Crystal	System	Theory	Remark	Segregation-induced change in GB specific resistance [fΩ m²]	RA product [fΩ m²]	Average electron reflection coefficient [%]	Landauer G/A [×10¹⁵ S/m²]
F-doped Σ7 (321)[-111] symmetric tilt grain boundary of bcc Mo	interstitial solute, N/A = 1.08 nm⁻²	PBEsol + Landauer transport	the same calculation in r2SCAN missed its lab check on pure metals' clean boundaries; may not be converged	0.051	0.790	49.3	0.6246